{"compound": "Ba2NF(10-14) (R-3m)/ZnCr2O4(100) (Fd-3m) junction", "method": "r2SCAN+rVV10", "shortest nearest-neighbour distance across the interface [angstrom]": 1.73, "interfacial dipole shift [eV]": -3.12}
{"compound": "Immm Li2PdO2(001) on Fd-3m Si(100)", "method": "r2SCAN+rVV10", "shortest nearest-neighbour distance across the interface [angstrom]": 1.68, "interfacial dipole shift [eV]": -2.17}
{"compound": "Al(100) (Fm-3m)/TmNiSb(100) (F-43m) junction", "method": "r2SCAN+rVV10", "shortest nearest-neighbour distance across the interface [angstrom]": 2.40, "interfacial dipole shift [eV]": 0.673}
{"compound": "AgYTe2(001) (P-42_1m)/SiO2(01-11) (P3_221) junction", "method": "r2SCAN+rVV10", "shortest nearest-neighbour distance across the interface [angstrom]": 2.10}
{"compound": "BaAgP(0001) (P6_3/mmc)/Si(111) (Fd-3m) junction", "method": "r2SCAN+rVV10", "shortest nearest-neighbour distance across the interface [angstrom]": 3.26}
{"compound": "Cu3AsS4(010) (Pmn2_1)/CaPtO3(010) (Cmcm) junction", "method": "r2SCAN+rVV10", "shortest nearest-neighbour distance across the interface [angstrom]": 2.76, "interfacial dipole shift [eV]": 3.33}
{"compound": "FeRh(100) (Pm-3m)/Te(10-10) (P3_121) junction", "method": "r2SCAN+rVV10", "shortest nearest-neighbour distance across the interface [angstrom]": 2.59, "interfacial dipole shift [eV]": -0.273}
{"compound": "Fm-3m Al(110) on R-3m NaHoS2(10-14), fit 2", "method": "r2SCAN+rVV10", "shortest nearest-neighbour distance across the interface [angstrom]": 2.33, "interfacial dipole shift [eV]": 0.951}
{"compound": "Fm-3m LaSe(100) on I-42d MgGeAs2(101), fit 3", "method": "r2SCAN+rVV10", "shortest nearest-neighbour distance across the interface [angstrom]": 2.80, "interfacial dipole shift [eV]": -1.28}
{"compound": "Li(110) (Im-3m)/MgCN2(01-12) (R-3m) junction, fit 2", "method": "r2SCAN+rVV10", "shortest nearest-neighbour distance across the interface [angstrom]": 2.09, "interfacial dipole shift [eV]": 0.935}
{"compound": "P42/mnm MgH2(100) on Fd-3m Si(100), fit 3", "method": "r2SCAN+rVV10", "shortest nearest-neighbour distance across the interface [angstrom]": 1.50, "interfacial dipole shift [eV]": -0.497}
{"compound": "Au(111) (Fm-3m)/InSe(0001) (R3m) junction", "method": "r2SCAN+rVV10", "shortest nearest-neighbour distance across the interface [angstrom]": 2.73, "interfacial dipole shift [eV]": 0.692}
{"compound": "ScNi2(111) (Fd-3m)/MoS2(0001) (P6_3/mmc) junction", "method": "r2SCAN+rVV10", "shortest nearest-neighbour distance across the interface [angstrom]": 2.17, "interfacial dipole shift [eV]": -1.14}
{"compound": "Im-3 IrAs3(100) on F-43m AlSb(100), fit 2", "method": "r2SCAN+rVV10", "shortest nearest-neighbour distance across the interface [angstrom]": 2.46, "interfacial dipole shift [eV]": 0.173}
{"compound": "SrPd2(111) (Fd-3m)/Ba5Nb4O15(0001) (P-3m1) junction", "method": "r2SCAN+rVV10", "shortest nearest-neighbour distance across the interface [angstrom]": 2.47, "interfacial dipole shift [eV]": -0.0815}
{"compound": "NbN(10-11) (P-6m2)/Sb2S3(100) (Pnma) junction", "method": "r2SCAN+rVV10", "shortest nearest-neighbour distance across the interface [angstrom]": 2.35, "interfacial dipole shift [eV]": -0.102}
{"compound": "Fm-3m Cu(111) on P312 SrGeTeO6(0001)", "method": "r2SCAN+rVV10", "shortest nearest-neighbour distance across the interface [angstrom]": 2.90, "interfacial dipole shift [eV]": 0.956}
{"compound": "Cu(100) (Fm-3m)/Y2Ge2O7(001) (P4_32_12) junction", "method": "r2SCAN+rVV10", "shortest nearest-neighbour distance across the interface [angstrom]": 2.06}
{"compound": "C(110) (Fd-3m)/Sc2O3(110) (Ia-3) junction", "method": "r2SCAN+rVV10", "shortest nearest-neighbour distance across the interface [angstrom]": 1.44}
{"compound": "Ti3AlC2(0001) (P6_3/mmc)/InSb(110) (F-43m) junction, fit 3", "method": "r2SCAN+rVV10", "shortest nearest-neighbour distance across the interface [angstrom]": 2.74, "interfacial dipole shift [eV]": 0.643}
{"compound": "TiN(100) (Fm-3m)/KZnF3(100) (Pm-3m) junction, fit 2", "method": "r2SCAN+rVV10", "shortest nearest-neighbour distance across the interface [angstrom]": 1.95, "interfacial dipole shift [eV]": -0.370}
{"compound": "Fm-3m NbC(100) on Pnma BeAl2O4(100), fit 2", "method": "r2SCAN+rVV10", "shortest nearest-neighbour distance across the interface [angstrom]": 2.08, "interfacial dipole shift [eV]": -0.291}
{"compound": "LaBi(100) (Fm-3m)/BaSnO3(100) (Pm-3m) junction", "method": "r2SCAN+rVV10", "shortest nearest-neighbour distance across the interface [angstrom]": 2.58, "interfacial dipole shift [eV]": -0.130}
{"compound": "AcH2(111) (Fm-3m)/Ba2Bi2O5(10-1) (P2_1/c) junction", "method": "r2SCAN+rVV10", "shortest nearest-neighbour distance across the interface [angstrom]": 2.38, "interfacial dipole shift [eV]": 0.604}
{"compound": "TiAl(110) (P4/mmm)/YSF(10-10) (P6_3/mmc) junction", "method": "r2SCAN+rVV10", "shortest nearest-neighbour distance across the interface [angstrom]": 2.03, "interfacial dipole shift [eV]": 0.355}
{"compound": "P6/mmm TaB2(0001) on F-43m ZnSe(110)", "method": "r2SCAN+rVV10", "shortest nearest-neighbour distance across the interface [angstrom]": 2.51, "interfacial dipole shift [eV]": 0.828}
{"compound": "NdCd(111) (Pm-3m)/SrMg2N2(0001) (P-3m1) junction", "method": "r2SCAN+rVV10", "shortest nearest-neighbour distance across the interface [angstrom]": 2.35, "interfacial dipole shift [eV]": 0.444}
{"compound": "Y5Ge3(10-10) (P6_3/mcm)/MgAl2C2(10-11) (P-3m1) junction", "method": "r2SCAN+rVV10", "shortest nearest-neighbour distance across the interface [angstrom]": 2.52, "interfacial dipole shift [eV]": 0.392}
{"compound": "TiSi2(010) (Fddd)/La2O2Se(0001) (P-3m1) junction, fit 3", "method": "r2SCAN+rVV10", "shortest nearest-neighbour distance across the interface [angstrom]": 1.79, "interfacial dipole shift [eV]": 1.84}
{"compound": "Ta(100) (Im-3m)/CaZnF4(001) (I4_1/a) junction", "method": "r2SCAN+rVV10", "shortest nearest-neighbour distance across the interface [angstrom]": 2.08, "interfacial dipole shift [eV]": 0.0874}
{"compound": "Fm-3m Al(111) on C2/c SrGeO3(10-1)", "method": "r2SCAN+rVV10", "shortest nearest-neighbour distance across the interface [angstrom]": 1.82, "interfacial dipole shift [eV]": 0.846}
{"compound": "Fm-3m Al(111) on P-3m1 BaMg2Bi2(0001)", "method": "r2SCAN+rVV10", "shortest nearest-neighbour distance across the interface [angstrom]": 2.83, "interfacial dipole shift [eV]": 0.559}